the gas-phase ligand exchange HfF4 + Zn(C2H5)2 → Hf(C2H5)F3 + Zn(C2H5)F
functional: PW6B95-D3(BJ)//ωB97X-D3(BJ)
remark: not checked against measurements
enthalpy of reaction at 298 K: 95.9 kJ mol⁻¹

gas-phase reaction Al(EtCp)Cl2 → Al(EtCp)Cl + Cl
functional: ωB97M(2)//PBE0-D3(BJ)
remark: not checked against measurements
reaction enthalpy at 298 K: 473.3 kJ mol⁻¹

reaction of Co(CH2CHCH2)(CO)3 with CH3OH to form Co(CH3O)(CO)3 and CH3CHCH2 in the gas phase
functional: CCSD(T)//ωB97X-D3(BJ)
remark: the same calculation in ωB97M-V missed its lab check on transition metals' reaction enthalpies; a large T1 diagnostic
enthalpy of reaction at 298 K: 93.0 kJ mol⁻¹

gas-phase reaction Ni(EtCp)2 → Ni(cyclo[C(CH2)CHCHCHCH])(EtCp) + CH3
functional: r2SCAN+rVV10//PBE0-D3(BJ)
remark: not checked against measurements
reaction enthalpy at 298 K: 251.8 kJ mol⁻¹